PbAuO2 (P-1) by vdW-DF3-opt2 → calculated bandgap 0.28 eV